DFT results

- O-vacancy defect near the interface between SiO2 and GaN(1-100), interface 1, depth 3.9 Å into a-SiO2, 2 silicon neighbors: HSE (remark: one site in one model; a metastable level; this method missed its lab check; includes rebonding) vertical level above valence band of GaN (charge +1 to 0) 2.36 eV, relaxation energy after the vertical transition (charge +1 to 0) 2.00 eV, mass-weighted displacement ΔQ between the charge states (+1/0) 4.6 amu^½ Å
- bare bixbyite Y2O3(111), ligand transfer O* + CCl4 → O-CCl3* + Cl*, which hands Cl to a top Y atom (originally bonded to 5 O), 1.94 nm² cell: transition-state theory on rev-vdW-DF2//r2SCAN+rVV10 (remark: not checked against measurements; a lower path may exist; the ligand ends on another atom) log10 of the rate constant of crossing the barrier in s⁻¹ (from the adsorbed state, 150 °C) 7.9, log10 of the rate constant of crossing the barrier in s⁻¹ (from the adsorbed state, 250 °C) 9.0, log10 of the rate constant of crossing the barrier in s⁻¹ (from the adsorbed state, 350 °C) 9.7
- W5Si3 (pentatungsten trisilicide) (I4/mcm, tetragonal), W5Si3-type crystal, [110] tensile test, cell otherwise free to relax: r²SCAN (remark: past the first instability in r2SCAN) true tensile stress (at 12.5% tensile strain) 27.8 GPa, true tensile stress (at 15% tensile strain) 28.3 GPa, true tensile stress (at 17.5% tensile strain) 28.1 GPa, true tensile stress (at 20% tensile strain) 26.1 GPa
- surface step Rh(CH2CHCH2)(CO)2(ads) → Rh(CH2CHCH2)(CO)(ads) + CO(ads) on Al/Rh-terminated RhAl(110) with a preadsorbed CH3 coverage of 5.9 nm⁻², A = 1.01 nm²: harmonic transition-state theory on RPBE//rev-vdW-DF2 (remark: the saddle has no imaginary mode on a rigid slab; may be too fast, as any rise to the separated fragments isn't counted) log10 of the reaction probability per collision from the gas (300 °C, if the layer doesn't block it) -12.5
- In2O3 in the amorphous state, In atom (with a share of the trapped electrons; neighbours O at 2.08, 2.13, 2.17 and 2.59 Å; nearest metal In at 2.89 Å; 1.43 Å from the defect) at an O vacancy with one H 3.3 Å away (charge -1; as H on metal; the missing O was bonded to 3 In; the metals nearest to the vacant site are In at 1.4 Å, In at 1.9 Å, In at 2.3 Å, In at 3.1 Å and In at 3.8 Å): LAK ΔSCF on r2SCAN geometries (remark: not checked against measurements; a learned potential made the glass; metals trap two of the electrons, and in HSE06 such forms are almost never as stable as charge +1; without the cell's charged background, about 0.2 eV higher per unit of positive charge) core-level In 3d binding-energy shift (relative to its element's mean in the defect-free film) -0.10 eV
- Ta2N (ditantalum nitride) (P-31m, trigonal), Mg solute, chemical-potential range limited by precipitation of the pure elements or by vacancies forming spontaneously, without other compounds as competing phases: RPBE on r2SCAN geometries (remark: the same calculation in r2SCAN missed its lab check) equilibrium activation energy of diffusion by Ta vacancies, from its most stable site (Ta-rich) 5.84 eV, equilibrium activation energy of diffusion by Ta vacancies, from its most stable site (N-rich) 4.66 eV
- HfN (hafnium nitride) (Fm-3m, cubic), random substitution of hafnium by molybdenum, c = 12.0/100 per lattice site, or 24% relative to Hf sites only: GGA-PBEsol typical distance from Mo to the nearest Mo 3.12 Å, typical distance from Mo to the nearest Hf 2.92 Å, typical distance from Mo to the nearest N 2.18 Å, typical distance from Hf to the nearest Hf 3.08 Å, typical distance from Hf to the nearest N 2.17 Å, typical distance from N to the nearest N 3.05 Å
- BAs (F-43m) with a substitutional zinc concentration of 1.1×10²¹ cm⁻³ (3.12% of the boron sublattice), without spin-orbit coupling, periodic arrangement of neutral dopant atoms, undoped bulk r2SCAN cell dimensions: TASK on r2SCAN geometries (remark: not checked against measurements) number of free holes per dopant 1